When a (110)-oriented surface of zincblende mercury(II) sulfide (16.6-Å-thick slab) is calculated with LAK (remark: doubtful: it includes the strain energy of another functional's geometry), the γ$_{surf}$ is 0.26 J/m^2.
When the (10-11) surface of CaCd2Sb2 (P-3m1) (14.2 Å film) is calculated with PBEsol, the valence band maximum below the vacuum level is 4.39 eV.
We ran r²SCAN on neutral Al on the As site in zincblende aluminium arsenide (32-atom supercell) and found that its largest local magnetic moment (spin contribution) is 0.168 μ_B.
We ran MACE-MPA-0 (machine-learned potential) on a neutral H interstitial defect in TiTaMo$_{2}$Si$_{8}$ (titanium tantalum molybdenum silicide) (C222) (supercell size: 24 atoms, reference: pure elements) and found that its formation enthalpy is 0.87 eV.
When a (010) slab of YScInN$_{3}$ (yttrium scandium indium nitride) (about 7 Å thick, orientation given in the ordered crystal's axes, with bismuth in place of the outermost yttrium) is calculated with PBE, the valence band maximum below the vacuum level is 3.69 eV.
When a (010)-oriented surface of MgZn$_{3}$S$_{3}$Se (Cm) (9.7-Å-thick slab) is calculated with TPSS (remark: doubtful: it includes the strain energy of another functional's geometry), the γ$_{surf}$ is 0.35 J/m^2.
When ordered Zr$_{0.5}$Ti$_{0.5}$S$_{2}$ (P2$_{1}$/m) is calculated with r²SCAN, the calculated E$_{g}$ is 0.76 eV.
When a N atom occupying a C lattice site (next to 3 Hf and 3 Ta) in HfTa$_{2}$C$_{3}$ (hafnium tantalum carbide) (P$\bar{3}$m1) (substitution level 1/12) is calculated with PBEsol, the ΔE$_{sub}$ is -1.52 eV.
We ran MACE-MPA-0 (machine-learned potential) on ordered Ga$_{0.25}$Al$_{0.75}$N (Cm) and found that its average volume per atom is 10.9 Å3/atom.
When a (001)-oriented surface of epsilon-iron monosilicide (4.4-Å-thick slab) is calculated with r²SCAN (remark: doubtful), the avg. NN distance r$_{NN}$ is 2.290 Å, the film thickness measured between the outermost atomic centers is 2.966 Å and the shortest interatomic distance is 2.283 Å.
When a (11$\bar{2}$0)-oriented surface of InAlPSb (R3m) (4.2-Å-thick slab) is calculated with RPBE (remark: doubtful: it includes the strain energy of another functional's geometry), the γ$_{surf}$ is 0.21 J/m^2.
We ran r²SCAN+D3(BJ) on a neutral O-site vacancy (next to 1 Nb) in tetragonal perovskite potassium metaniobate (30-atom supercell) (remark: doubtful: the moment doesn't fit the electron count, so bands are partly filled on this k-mesh) and found that its calculated largest eigenvalue gap in the neighborhood of the Fermi level is 2.144 eV and its calculated gap between the highest occupied and lowest unoccupied levels is 0.000 eV.
We ran PBE on C49 TiSi2 (Cmcm) and found that its electronic density of states near the Fermi level (within about 0.2 eV) is 0.265 states/eV per atom.
We ran r²SCAN+SOC on B$_{2}$NP (P3m1) and found that its average volume per atom is 8.8 Å3/atom.
We ran PBEsol0 on an isolated sheet of AlGa$_{2}$N$_{3}$ (aluminum gallium nitride) (Fmm2) (number of layers: 3) and found that its electron affinity (EA) is 2.65 eV.
When ordered Hf$_{0.5}$Ti$_{0.5}$Ge (Amm2) is calculated with PBEsol, the electronic density of states near the Fermi level (within about 0.2 eV) is 0.423 states/eV per atom and the average Fermi velocity is 4.019 10⁵ m/s.
When AlInPAs (I2$_{1}$2$_{1}$2$_{1}$) is calculated with SevenNet-l3i5 (machine-learned potential), the E$_{form}$ is -0.41 eV per atom.
We ran PBE on a neutral O vacancy (next to 2 Ga and 1 In) in InGa2AlO6 (Cm) (30-atom cell, from the pure elements) (remark: doubtful: it includes the strain energy of another functional's geometry) and found that its formation enthalpy is 2.69 eV.
We ran LDA on a (0001)-oriented surface of Ru$_{3}$Ga intermetallic (P6$_{3}$/mmc) (6.5-Å-thick slab) and found that its net spin moment is 0.00 μB/atom.
When chalcopyrite BeSnAs$_{2}$ (I$\bar{4}$2d) is calculated with PBE+D3(BJ), the calculated largest eigenvalue gap in the neighborhood of the Fermi level is 0.777 eV and the calculated gap between the highest occupied and lowest unoccupied levels is 0.777 eV.
We ran PBE+D3(BJ) on a B atom occupying a C lattice site (site 1 of 4) in 8H-carborundum (x_B = 12.5%) and found that its calculated gap between the highest occupied and lowest unoccupied levels is 0.000 eV.
When a N atom occupying an O lattice site (5-fold site) in RbNaH$_{2}$O$_{2}$ (Pm) (at a (001) biaxial strain of +1% (ordered structure's axes), site fraction 1/12) is calculated with r²SCAN (remark: doubtful), the calculated largest eigenvalue gap in the neighborhood of the Fermi level is 1.791 eV.
We ran PBE+D3(BJ) on a Cl atom occupying a S lattice site in ordered InSe$_{0.75}$S$_{0.25}$ (P3m1) (substitution level 1/4) (remark: doubtful: the moment doesn't fit the electron count, so bands are partly filled on this k-mesh) and found that its net magnetic moment of the simulation cell (spin only) is 0.556 μ_B and its largest local magnetic moment (spin contribution) is 0.049 μ_B.
We ran PBEsol on neutral Zn on the In site (site 1 of 2) in defect chalcopyrite zinc indium selenide (35-atom supercell) and found that its mean outward NN displacement Δr around the defect is -0.142 Å and its maximum displacement of a host atom from its unrelaxed position is 0.145 Å.
When a (10$\bar{1}$0)-oriented surface of RuNi$_{2}$Si$_{6}$ (ruthenium nickel silicide) (P$\bar{3}$m1) (13.3-Å-thick slab) is calculated with PBEsol, the work function Φ is 4.83 eV.
When a (010)-oriented surface of CdZn$_{4}$S$_{4}$Te (R3m) (6.0-Å-thick slab) is calculated with PBE, the avg. NN distance r$_{NN}$ is 2.356 Å, the film thickness measured between the outermost atomic centers is 4.878 Å and the shortest interatomic distance is 2.270 Å.
We ran r²SCAN on a (010)-oriented surface of In$_{2}$GaN$_{2}$As (Imm2) (3.7-Å-thick slab) (remark: doubtful) and found that its electronic density of states near the Fermi level (within about 0.2 eV) is 0.084 states/eV per atom.
When a (010)-oriented surface of CoNiGeSi (P2$_{1}$/m) (9.7-Å-thick slab) is calculated with PBE (remark: doubtful: it includes the strain energy of another functional's geometry), the γ$_{surf}$ is 1.93 J/m^2.
We ran RPBE on HfSnGeSiO$_{8}$ (P$\bar{1}$) and found that its E$_{form}$ is -2.05 eV per atom.
We ran PBEsol on Mn substituting for Co in CoPtAl2 (P4/mmm) (1 in 8) and found that its ΔE$_{sub}$ is 0.59 eV.
When an atomically thin sheet of ordered MoS0.25Se0.25Te1.5 is calculated with r²SCAN (remark: doubtful), the work function Φ is 4.88 eV.
When an isolated sheet of aluminium monoselenide (AlSe) (C2/m) (number of layers: 4) is calculated with rev-vdW-DF2, the hole eff. mass (directional harmonic avg.) is 0.890 m₀.